DFT results

Q: What does MACE-MPA-0 (machine-learned potential) give for Ba2Bi2S7 (Imma)?
A: The cell volume per atom is 29 Å3/atom.

Task: estimate the OFR2 result for Ba2PtCu (P21/m).
Answer: cell volume per atom 29 Å3/atom

Q: What does LDA give for Zr4N3 (R3m) (+1.6% biaxial strain in the (0001) plane)?
A: The cell volume per atom is 14 Å3/atom.

Q: What does GGA-PBEsol give for Ru2PtGa3 (P4/mmm)?
A: The calculated electronic band gap is 0.0 eV.

Q: What does GFN1-xTB (tight binding) give for ordered Sn0.375Si0.625 (Pmm2) (remark: without LO-TO splitting)?
A: The highest phonon wavenumber at q = 0 (without LO–TO splitting) is 470 cm^-1.

Task: estimate the r²SCAN+rVV10 result for 2H-NbS2 (-2% strain applied along the [11-20] axis).
Answer: near-Fermi-level density of states (DOS, window half-width ≈ 0.2 eV) 0.848 states/eV per atom

Task: estimate the r²SCAN result for CdH2 (Pnma) (on the lattice of CaH2).
Answer: calculated lowest direct bandgap 1.461 eV

Q: What does r²SCAN give for YZn2In (Cmcm)?
A: The cell volume per atom is 20 Å3/atom.

Q: What does HSE give for SrRh2S6 (P-31m)?
A: The near-Fermi-level density of states (DOS, window half-width ≈ 0.2 eV) is 0.318 states/eV per atom.

Task: estimate the r²SCAN result for Sn8GePb7 (P-4) (-1.6% (110) biaxial strain) (remark: doubtful).
Answer: E_strain 3.931 meV per atom

Task: estimate the CHGNet 0.3.0 (machine-learned potential) result for KBe4As3 (P4/mmm).
Answer: elastic stiffness coefficient c44 10.90 GPa, ν_VRH 0.358, polycrystalline longitudinal sound velocity 3.768 km s⁻¹, isotropic aggregate VS 1.772 km s⁻¹ and Debye temperature (elastic) 229.9 K

Q: What does rVV10 give for C2H9N4O4Sb (Cc)?
A: The cell volume per atom is 10 Å3/atom.

Task: estimate the r²SCAN-L result for ZrNbCAs (P-3m1) (P-3m1 order with 15% unlike pairs).
Answer: calculated electronic band gap 0.0 eV

Q: What does LDA give for SrY4Te5 (R-3m) (remark: doubtful)?
A: The near-Fermi-level density of states (DOS, window half-width ≈ 0.2 eV) is 0.422 states/eV per atom.

Task: estimate the HSE result for ScRhGaAl4 (P4/mmm).
Answer: elastic stiffness coefficient c33 205.7 GPa, elastic stiffness coefficient c44 68.84 GPa, ν_VRH 0.243, polycrystalline longitudinal sound velocity 6.545 km s⁻¹, isotropic aggregate VS 3.812 km s⁻¹ and Debye temperature (elastic) 492.0 K

Task: estimate the r²SCAN result for ScZn3AlO6 (R3m) (at 1.5 GPa).
Answer: volumetric strain -0.838 %